DFT results

| compound | space group | theory | net magnetic moment [μB per atom] |
|---|---|---|---|
| MnNiGaO4 | Imma | r²SCAN | 0.86 |